DFT results

| crystal | system | method | remark | stable charge across the gap of Si [e] |
|---|---|---|---|---|
| regular Si-Si bond with added O near the SiO2/Si(001) interface (model 2) | 1.9 Å into the Si from interface 1 | r²SCAN | one site in one model; shallow levels aren't counted | 0.00 |
| N_Si–H complex near the Si(001)/HfO2 interface | 8.2 Å into the Si from interface 2, the lower (001) face of Si against HfO2 | TASK | one site in one model; shallow levels aren't counted; the passivant doesn't stay bonded at the defect | 0.00 |
| interstitial Si near the interface of Si4O5N2 on Si(001) | 1.6 Å into the Si from interface 1, bonded to 1 N + 1 O + 1 Si at charge +2, bonded to 2 Si at charge -1 | TASK | one site in one model; shallow levels aren't counted; the defect moves or rebonds away from this site | 0.00 |
| N substituting for the Si atom at a dangling-bond site (three Si back bonds) near the Si2N2O/Si(001) interface | 1.0 Å into the Si from interface 2 | TASK | one site in one model; shallow levels aren't counted | 0.00 |